Simulation summary

r²SCAN gives SrRh2P4 (I4/mmm) a principal component of the electric field gradient at the strontium site of -3.91 ×10²¹ V/m², an EFG asymmetry (Sr) of 0.00, a Sr quadrupolar coupling magnitude of 28.8 MHz, a maximum strontium nuclear quadrupole resonance (NQR) frequency of 4.80 MHz, a principal component of the electric field gradient at the rhodium site of 1.43 ×10²¹ V/m² and an EFG asymmetry (Rh) of 0.00.